Calculated properties

crystal & case & functional & remark & quadrupole coupling C_Q of ¹⁷O [MHz] \\
\hline
amorphous InGaZnO4 of low density (5.53 g/cm³) & O atom (bonded to 2 In and 1 Ga; 3.88 Å from the defect) at interstitial H (charge -1; as H on metal; nearest metals Zn at 1.7 Å, Zn at 1.7 Å, Ga at 3.3 Å, Zn at 3.5 Å and In at 3.7 Å) & HSE06 on r2SCAN geometries & such values missed their lab check; a learned potential made the glass; usually not the lowest form at this charge & 6.20 \\